Calculated properties

When a C atom (bonded to O and Mo; one of 5 alike) of intact adsorbed Mo(CO)6 on hydroxylated monoclinic HfO2(-111) surface (2.3 terminal OH/nm², 2.3 bridging OH/nm²) (θ = 0.76 nm⁻²) is calculated with r2SCAN ΔSCF on r2SCAN+rVV10 geometries (remark: its lab check passed, but had no case like this; a bond of the surface opens), the C 1s binding energy (referenced to the vacuum level of the adsorbate-free surface, calibrated to one measured line) is 291.66 eV. When a C atom (in a molecule with no bond to the surface; bonded to 3 H and O) of intact adsorbed Hf(MeCp)2Me(OMe) on am-SiO2 with a surface concentration of 4.1 Si-CH3 moieties per nm² (θ = 0.69 nm⁻²) is calculated with r2SCAN ΔSCF on r2SCAN+rVV10 geometries (remark: its lab check passed, but had no case like this; one small patch, and a learned potential made the glass), the C 1s binding energy (referenced to the vacuum level of the adsorbate-free surface, calibrated to one measured line) is 290.90 eV. We ran PBEsol ΔSCF on r2SCAN+rVV10 geometries on a C atom (bonded to 3 H and C; one of 2 alike) of intact adsorbed SiMe3(NEt2) on pristine molybdenum (110) substrate (θ = 0.89 nm⁻²) (remark: its lab check passed, but had no case like this; the hole is probably overscreened in this small cell; a charge-transfer final state, so the main line may lie higher) and found that its C 1s core-electron binding energy (CEBE) from E_F on a scale anchored to one measured line is 285.47 eV. When a C atom (in C5O5W; bonded to O and W, and to 3 Ru of the surface; one of 2 alike) of reacted W(CO)6 (split into C5O5W (on Ru) and CO (on Ru)) on (0001) face of ruthenium with 25% of its hcp hollows filled by oxygen in a 2×2 superstructure (θ = 0.99 nm⁻²) is calculated with PBEsol ΔSCF on r2SCAN+rVV10 geometries (remark: its lab check passed, but had no case like this; other products may be lower), the C 1s core-electron binding energy (CEBE) from E_F on a scale anchored to one measured line is 285.57 eV.